formula & symmetry & functional & compression modulus [GPa] \\
\hline
NbTa$_2$ & Fd$\bar{3}$m & SevenNet-0 (machine-learned potential) & 162 \\